optPBE-vdW gives LaZrPd2Ge2 [P-3m1] a density of states within about 0.2 eV of the Fermi level of 0.555 states/eV per atom. DFT-HSE06 predicts that RhSn2 [Fm-3m] has a density of states within about 0.2 eV of the Fermi level of 0.316 states/eV per atom, a mean Fermi velocity of 9.899 10⁵ m/s, a shear modulus (Hill average) of 34.10 GPa, a Young's modulus (Hill average) of 93.30 GPa, an elastic constant C11 of 168.6 GPa and an elastic constant C12 of 92.70 GPa. optB86b-vdW predicts that PdAuAgIn [I-4m2] (under biaxial strain of -2.4% in the (100) plane) has a density of states within about 0.2 eV of the Fermi level of 0.364 states/eV per atom and a mean Fermi velocity of 9.928 10⁵ m/s. SCAN predicts that tetragonal tin monophosphide has a density of states within about 0.2 eV of the Fermi level of 0.236 states/eV per atom and a mean Fermi velocity of 14.11 10⁵ m/s.